Simulation summary

At the r²SCAN level, Al2AsSb [R3m] (+1% uniaxial strain along [11-20]) shows an energy relative to the unstrained cell of 0.772 meV/atom and a uniaxial stress, positive in tension of 0.950 GPa.
At the GGA-PBEsol level, ordered Hf$_{0.4}$Ti$_{0.6}$N [C2/m] (+2% (001) biaxial strain) shows an energy relative to the unstrained cell of 14.13 meV/atom and a mean in-plane stress, positive in tension of 10.93 GPa.
At the PET-OMAD-S (machine-learned potential) level, ordered InP$_{0.5}$As$_{0.5}$ [P-4m2] (+2% (001) biaxial strain) shows an energy relative to the unstrained cell of 4.841 meV/atom and a mean in-plane stress, positive in tension of 1.433 GPa.
According to PET-OMAD-S+D3(BJ) (machine-learned potential), ordered Mg$_{0.5}$Zn$_{0.5}$Se [P3m1] (-0.8% (0001) biaxial strain) has an energy relative to the unstrained cell of 0.917 meV/atom and a mean in-plane stress, positive in tension of -0.800 GPa.
At the CHGNet 0.3.0 (machine-learned potential) level, aluminum vanadate (AlVO$_4$) [I-4m2] (+1% (100) biaxial strain) shows an energy relative to the unstrained cell of 1.170 meV/atom and a mean in-plane stress, positive in tension of 1.473 GPa.
According to MACE-MPA-0 (machine-learned potential), Fe$_2$YB$_2$ [I4/mmm] (-3% (100) biaxial strain) has an energy relative to the unstrained cell of 22.14 meV/atom and a mean in-plane stress, positive in tension of -9.360 GPa.
At the LDA level, Mg2CdZnO4 [P4/mmm] (+3% biaxial strain in the (001) plane) shows an energy relative to the unstrained cell of 14.81 meV/atom and a mean in-plane stress, positive in tension of 7.317 GPa.
According to GGA-PBEsol, orthorhombic sodium hydroxide (+4.5% (001) biaxial strain) has an energy relative to the unstrained cell of 7.409 meV/atom and a mean in-plane stress, positive in tension of 2.451 GPa.
At the PET-OMat-S (machine-learned potential) level, Ni$_7$IrSi$_8$ [Cm] ((001) in-plane biaxial strain of +3%, no out-of-plane cell relaxation) shows an energy relative to the unstrained cell of 25.81 meV/atom and a mean in-plane stress, positive in tension of 10.19 GPa.
At the MACE-MPA-0 (machine-learned potential) level, AlGa$_2$PAs$_2$ [P3m1] (-1% (0001) biaxial strain) shows an energy relative to the unstrained cell of 2.340 meV/atom and a mean in-plane stress, positive in tension of -1.681 GPa.
According to PBE+D3(BJ), cubic Cs3Sb [Fm-3m] (+2.4% biaxial strain in the (110) plane) has an energy relative to the unstrained cell of 4.152 meV/atom and a mean in-plane stress, positive in tension of 0.532 GPa.
According to PET-OMat-S (machine-learned potential), NiCoSi$_2$ [P4/mmm] (-1.2% (100) biaxial strain) has an energy relative to the unstrained cell of 0.898 meV/atom and a mean in-plane stress, positive in tension of -1.021 GPa.
At the Stillinger-Weber (force field) level, 8H-zinc sulfide [P6$_3$mc] (+0.8% (0001) biaxial strain) shows an energy relative to the unstrained cell of 0.752 meV/atom and a mean in-plane stress, positive in tension of 0.745 GPa.
At the MACE-MPA-0 (machine-learned potential) level, rock-salt aluminum nitride ([001]–[110] shear strain: +2.4%) shows an energy relative to the unstrained cell of 4.361 meV/atom and a shear stress of 7.029 GPa.
At the r2SCAN+D3(BJ) level, GaAl$_2$P$_3$ [Cc] ((001) in-plane biaxial strain of +3%, no out-of-plane cell relaxation) shows an energy relative to the unstrained cell of 24.34 meV/atom and a mean in-plane stress, positive in tension of 6.094 GPa.
According to GGA-PBEsol, Mg2SnGeO6 [R3] (+1.6% uniaxial strain along [1-100]) has an energy relative to the unstrained cell of 1.957 meV/atom and a uniaxial stress, positive in tension of 3.905 GPa.
According to PET-MAD-S 1.6 (machine-learned potential), Zr$_3$Hf$_3$N$_4$O$_6$ [Cm] (+2% [010] uniaxial strain) has an energy relative to the unstrained cell of 3.432 meV/atom and a uniaxial stress, positive in tension of 3.921 GPa.
At the GGA-PBE level, ordered Ge$_{0.75}$Si$_{0.25}$ [R-3m] ([11-20]–[1-100] shear strain: +4.5%) shows an energy relative to the unstrained cell of 7.782 meV/atom and a shear stress of 2.347 GPa.
According to EAM (force field), CuAg [P3m1] (-2.25% (11-20) biaxial strain) has an energy relative to the unstrained cell of 8.278 meV/atom and a mean in-plane stress, positive in tension of -3.605 GPa.
At the GGA-PBEsol level, Zn$_2$GeHfO$_6$ [R3] ((0001) in-plane biaxial strain of +1.6%, no out-of-plane cell relaxation) shows an energy relative to the unstrained cell of 6.956 meV/atom and a mean in-plane stress, positive in tension of 7.252 GPa.
According to PET-OMat-S (machine-learned potential), Ni$_2$KSe$_2$ [I4/mmm] (+1.6% (001) biaxial strain) has an energy relative to the unstrained cell of 0.902 meV/atom and a mean in-plane stress, positive in tension of 0.438 GPa.
According to PET-OMat-S (machine-learned potential), Be$_3$Na$_2$S$_4$ [P-6m2] ((0001) in-plane biaxial strain of +2.4%, no out-of-plane cell relaxation) has an energy relative to the unstrained cell of 10.72 meV/atom and a mean in-plane stress, positive in tension of 3.320 GPa.
According to rigid-ion Morse (force field), ordered Ge$_{0.25}$Si$_{0.75}$O$_2$ [P2/m] (-1% (001) biaxial strain) has an energy relative to the unstrained cell of 3.304 meV/atom and a mean in-plane stress, positive in tension of -6.162 GPa.
According to SevenNet-0 (machine-learned potential), ordered Cd$_{0.5}$Mg$_{0.5}$S [R3m] (+0.5% (0001) biaxial strain) has an energy relative to the unstrained cell of 0.365 meV/atom and a mean in-plane stress, positive in tension of 0.475 GPa.
According to GGA-PBEsol, anti-Ruddlesden–Popper Bi$_2$Ca$_4$O (-3% [001] uniaxial strain) has an energy relative to the unstrained cell of 6.257 meV/atom and a uniaxial stress, positive in tension of -2.582 GPa.
According to MACE-MPA-0 (machine-learned potential), PdPtSi$_2$ [Pmn2$_1$] (-1% [100] uniaxial strain) has an energy relative to the unstrained cell of 0.457 meV/atom and a uniaxial stress, positive in tension of -0.971 GPa.
According to PET-OMat-S (machine-learned potential), Ti$_2$ZrBa$_3$O$_9$ [Pmm2] (-2.4% uniaxial deformation along [010], cell otherwise fixed) has an energy relative to the unstrained cell of 7.202 meV/atom and a uniaxial stress, positive in tension of -7.004 GPa.
At the SevenNet-l3i5+D3(BJ) (machine-learned potential) level, TiHfSr$_2$O$_6$ [I4/m] (-1.5% (001) biaxial strain) shows an energy relative to the unstrained cell of 5.389 meV/atom and a mean in-plane stress, positive in tension of -4.496 GPa.
According to Tersoff (force field), ordered Si$_{0.375}$Ge$_{0.625}$ [Pmm2] (+1.5% (100) biaxial strain) has an energy relative to the unstrained cell of 5.526 meV/atom and a mean in-plane stress, positive in tension of 2.667 GPa.
At the MACE-MPA-0 (machine-learned potential) level, manganese diselenide (MnSe$_2$) [Pa-3] ((001) in-plane biaxial strain of +3%, no out-of-plane cell relaxation) (remark: not the ground state) shows an energy relative to the unstrained cell of 12.63 meV/atom and a mean in-plane stress, positive in tension of 3.192 GPa.
At the PBE+D3(BJ) level, zirconium pentatelluride (ZrTe$_5$) [Cmcm] (+3% [100] uniaxial strain) shows an energy relative to the unstrained cell of 6.505 meV/atom and a uniaxial stress, positive in tension of 2.065 GPa.
At the vdW-DF-C09 level, a sheet of phosphorus (P) (ε$_{biax}$ = -0.8% in plane) shows an energy relative to the unstrained cell of 1.457 meV/atom and a mean in-plane stress, positive in tension of -0.749 N/m.